Simulation summary

| crystal | system | functional | remark | common logarithm of the fraction of sites occupied by the intact molecule at equilibrium at 250 °C, disregarding reactions |
|---|---|---|---|---|
| methylated amorphous SiO₂ with 2.8 Si-CH₃/nm² and 1.4 OH/nm² (model of SiOCH) | GeH4 adsorbed, A = 1.45 nm², P = 10 Pa | transition-state theory on rev-vdW-DF2//r2SCAN+rVV10 | not checked against measurements; one patch of a glass that a learned potential made; the slab may have a lower form | -7.7 |